Computed values

At the PET-OMAD-S (machine-learned potential) level, luzonite-type Ga3AlAs4 ((001) in-plane biaxial strain of -1.2%) shows a strain-induced change in total energy of 2.027 meV per atom and a mean in-plane normal stress in the tension-positive convention of -1.212 GPa.
At the PET-OMat-S (machine-learned potential) level, Zr4CAs4 [I4/mmm] (-3.6% biaxial strain in the (001) plane) shows a strain-induced change in total energy of 30.82 meV per atom and a mean in-plane normal stress in the tension-positive convention of -5.489 GPa.